DFT results

rock-salt ZrN (Fm-3m), -2.4% biaxial strain in the (111) plane by HSE → mean density of states in a window of roughly ±0.2 eV centred on E$_{F}$ 0.267 states/eV per atom, Fermi velocity averaged over the Fermi surface 11.84 10⁵ m/s, average in-plane stress (tensile positive) -12.24 GPa
YPt$_{3}$Ge (P4mm, tetragonal) by GGA-PBEsol → mean density of states in a window of roughly ±0.2 eV centred on E$_{F}$ 0.419 states/eV per atom, shear modulus (VRH average) 52.14 GPa, E$_{VRH}$ 138.1 GPa, elastic tensor component C$_{11}$ 207.1 GPa, elastic tensor component C$_{12}$ 101.3 GPa, elastic tensor component C$_{13}$ 88.42 GPa
Cu$_{3}$Al (I4/mmm, tetragonal) by GGA-PBEsol → mean density of states in a window of roughly ±0.2 eV centred on E$_{F}$ 0.310 states/eV per atom, Fermi velocity averaged over the Fermi surface 9.408 10⁵ m/s
MgScPtCu (F-43m, cubic) by LDA → mean density of states in a window of roughly ±0.2 eV centred on E$_{F}$ 0.559 states/eV per atom, Fermi velocity averaged over the Fermi surface 6.181 10⁵ m/s